Calculated properties

## diffusion of the interstitial Cu along the Σ5 (210)[001] symmetric tilt grain boundary in rock-salt TiN
RPBE results
remark: not checked against measurements
segregation energy referenced to the identical defect in bulk TiN (negative values favor segregation): -6.42 eV